Computed values

Within r2SCAN meta-GGA, Al on C's site in 4H-SiC (space group P63mc) (on the quasi-cubic site of C, net spin 1 μB at charge +2 and 2 μB at charge +1, in a metastable form at charge +1) (remark: the same atoms are lower as another defect; a lower electronic state was found; the spin is unsure; the carrier changes its orbital on the way; such barriers missed their lab check, and real ones can be far lower) is found to have a Marcus-theory energy barrier to electron capture, initial charge +2 of 0.47 eV and an Eb (Marcus), hole capture, q = +1 of 0.01 eV.